HSE06 hybrid DFT run on Si dangling bond (backed by three C) with N in place of the Si near the interface of nitrided SiO2 on the polar faces of 4H-SiC, 0.7 Å into 4H-SiC from interface 1, Si face (0001) of 4H-SiC against nitrided SiO2 (remark: one site in one model; this method missed its lab check) finished: isotropic hyperfine coupling constant A_iso of the 14N nucleus with the most spin density, charge state +1 = 46.5 MHz
CCSD(T) with measured sublimation enthalpies and rev-vdW-DF2's formation energy of the solid run on reaction NiCp(NO)(g) + 2 SiH3Cl(g) → NiSi2(s) + 5/2 C2H2(g) + 2 H2(g) + NO(g) + 2 HCl(g) finished: heat of reaction at 298 K (ΔH) = 5.26 eV